Task: estimate the DFT (PBEsol) result for TaTi<sub>3</sub>Co<sub>12</sub> [Immm, no. 71].
Answer: density of states within about 0.4 eV of the Fermi energy 1.282 states/eV per atom, spin polarization P close to the Fermi level -40.27 % and maximum site-projected spin moment 1.212 μB